Compound & Space group & System & experiment & Functional & Remark & Result \\
\hline
(001) monoclinic CoMnSi2 surface & P21, monoclinic & - & - & DFT-r2SCAN & - & specific surface energy 1.86 J/m² \\
L21 AlTiFe2 & - & - & - & DFT-r2SCAN & - & modulus of rigidity 113 GPa; elastic modulus (E) 283 GPa \\
orthorhombic ThLaGeSi3 & Imm2, orthorhombic & - & - & DFT-HSE06 & - & calculated density 6.78 g/cc; formation energy ΔEcp relative to the most competing phases 41 meV/atom \\
GaAlO3 & P2/c & - & - & DFT-HSE06 & - & formation energy -2.53 eV atom⁻¹ \\
trigonal Mo19N27 & P31m, trigonal & - & - & DFT-r2SCAN & - & volume 10.0 A^3/atom \\
Ac2CuGa3 & P6/mmm & (20-21) surface & - & DFT-r2SCAN & - & specific surface energy 0.88 J/m² \\
NaLi2Sb & Fm-3m & - & - & r2SCAN+rVV10 & - & calculated density 3.39 g/cc; formation energy ΔEcp relative to the most competing phases -17 meV/atom; E_coh 2.49 eV atom⁻¹ \\
tetragonal Rh2Ru2SrCsAs4 & P-4m2, tetragonal & - & - & DFT-r2SCAN & - & net magnetization 0.00 μB per atom \\
(100) monoclinic Cu2B2O5 surface & C2/m, monoclinic & - & - & r2SCAN+U+rVV10 & - & specific surface energy 0.36 J/m² \\
monoclinic PtPdCd2Sm4O12 & P21/c, monoclinic & - & - & DFT-HSE06 & 4f levels left out & calculated Eg (with SOC) 2.32 eV \\
hexagonal IrRbO3 & P63/mmc, hexagonal & - & - & DFT-r2SCAN & - & net magnetization 0.01 μB per atom \\
KScSe2 & R-3m & - & - & DFT-r2SCAN & - & net magnetization 0.00 μB per atom \\
Ba8Bi3AsSe2 & C2 & - & - & DFT-r2SCAN & - & net magnetization 0.00 μB per atom \\
monoclinic GaSrLiN2 & P21/c, monoclinic & - & - & DD-RSH-CAM with spin-orbit coupling & - & calculated Eg^dir − Eg (DD-RSH-CAM) 0.00 eV \\
monoclinic AlZn2CuZr2 & C2/m, monoclinic & - & - & DFT-PBEsol & - & modulus of rigidity 69 GPa; elastic modulus (E) 175 GPa \\
orthorhombic CsAs2Se3 & Pnma, orthorhombic & - & - & DFT-HSE06 & - & calculated band-gap energy 2.08 eV \\
monoclinic CdRb2O2 & P21/c, monoclinic & - & - & DFT-HSE06 & - & calculated minimum direct band gap 2.49 eV \\
SrMgZn2(NH2)3F5 & P1 & - & - & DFT-r2SCAN & - & modulus of rigidity 10 GPa; elastic modulus (E) 26 GPa \\
(100) body-centered tetragonal ZnO surface & - & - & ZnO (P63mc): ionisation energy = 7.92 eV & DFT-r2SCAN & - & VBM depth below vacuum 5.77 eV \\
orthorhombic Lu2BaTe4 & Pnma, orthorhombic & - & - & the study of doping limits (r2SCAN, against HSE06's band edges) & - & p-type pinning level E_pin − E_VBM -0.61 eV; EC − EF at the n-type doping limit -0.84 eV \\
orthorhombic Ta & Cmmm, orthorhombic & - & Ta (bcc, Im-3m): mean surface energy = 2.8 J/m² & DFT-r2SCAN & - & Wulff-averaged surface energy 2.70 J/m²; surface area fraction of the dominant form on the equilibrium crystal shape 16 %; flatness of the crystal's equilibrium form 1.02; elongation of the equilibrium crystal shape 1.02; sphericity of the equilibrium crystal shape 0.97; formation energy of a 5-nanometer particle 0.406 eV atom⁻¹ \\
HgAl2S4 & I-42m & - & - & r2SCAN+rVV10 & - & calculated band-gap energy 2.41 eV \\
(0001) hexagonal WTa2InSe6 surface & P-6, hexagonal & - & - & DFT-r2SCAN & on (0001), nearest to In & dissociative adsorption barrier of gas-phase H2 (r2SCAN) 2.34 eV; ETS for H2 dissociation in r2SCAN 2.34 eV \\
monoclinic Al3Fe2 & C2/m, monoclinic & - & - & DFT-r2SCAN & - & formation energy -0.19 eV atom⁻¹ \\